First-principles data

Calculations on zirconium(III) nitride (ZrN) [Fm$\bar{3}$m] (fully relaxed (111)[11$\bar{2}$] shear deformation) with r2SCAN meta-GGA yield a ΔV/V$_{0}$ at shear strain γ = 21% of 3.5 % and a ΔV/V$_{0}$ at shear strain γ = 24.5% of 4.8 %.